{"formula": "CuZn2GaTe4", "sg": "I-42m", "xc": "r2SCAN+rVV10", "formation energy [eV/atom]": -0.42}
{"formula": "Cu₂GeHgS₃Se", "sg": "Cm, no. 8", "xc": "r2SCANh", "formation energy [eV/atom]": -0.39}
{"formula": "Hf₃₆O", "sg": "P3̄m1, no. 164", "case": "NSP calculation", "xc": "r²SCAN", "formation energy [eV/atom]": -0.16}
{"formula": "GeS₄Sb₂", "sg": "R3m, no. 160", "xc": "vdW-DF-cx", "formation energy [eV/atom]": -0.25}
{"formula": "Cu2ZnSnTe3Se", "sg": "P1", "xc": "HSE06", "formation energy [eV/atom]": -0.39}
{"formula": "Ba₂₄CaO₃₂Sr₇", "sg": "R3m, no. 160", "xc": "r2SCAN0", "formation energy [eV/atom]": -2.77}
{"formula": "Cu2MgP2S6", "sg": "R3", "xc": "r²SCAN", "formation energy [eV/atom]": -0.60}
{"formula": "F₂₀O₅Te₄W", "sg": "P1̄, no. 2", "xc": "r2SCAN+rVV10", "formation energy [eV/atom]": -2.11}
{"formula": "Ag2O3", "sg": "Fdd2", "xc": "r2SCANh", "formation energy [eV/atom]": 0.07, "measured": "formation enthalpy 33.9 kJ/mol (298 K)"}
{"formula": "RbVO3", "sg": "Pbcm", "xc": "r2SCAN+U", "formation energy [eV/atom]": -2.43}
{"formula": "Bi₂Ge₃S₆", "sg": "R3m, no. 160", "xc": "r2SCAN+rVV10", "formation energy [eV/atom]": -0.24}
{"formula": "Hf₄NSc", "sg": "C2/c, no. 15", "xc": "r²SCAN", "formation energy [eV/atom]": -0.68}
{"formula": "Hg₈Mg₈OS₃₁Zn₁₆", "sg": "Cm, no. 8", "xc": "r2SCANh", "formation energy [eV/atom]": -0.99}
{"formula": "NbFeBe", "sg": "Imma", "xc": "r²SCAN", "formation energy [eV/atom]": -0.12}
{"formula": "Ca3AsN", "sg": "Pnma", "xc": "r²SCAN", "formation energy [eV/atom]": -1.30}
{"formula": "Ga₃Pt₄Y₂", "sg": "Cmce, no. 64", "xc": "r²SCAN", "formation energy [eV/atom]": -1.10}